Calculated properties

## monoclinic Lu2O3 (space group C2/m)
G0W0@r2SCAN, before the exciton results
calculated G0W0 band gap without excitonic effects: 6.34 eV

## CdIn (space group #109)
r2SCAN meta-GGA results
⟨ε_2^inter⟩ (λ = 800–2500 nm): 68.8
volume-normalized absorption cross-section of a small spherical particle in water, averaged over λ = 700–1350 nm: 1.7 μm² per μm³
volume-normalized absorption cross-section of a small spherical particle in water, averaged over λ = 400–700 nm: 5.7 μm² per μm³

## AuCa2P (space group #225)
r2SCAN meta-GGA results
volume per atom: 22.6 A^3/atom

## Ga9Rh2Sc (space group #87), (114) face
r2SCAN meta-GGA results
workfunction: 4.20 eV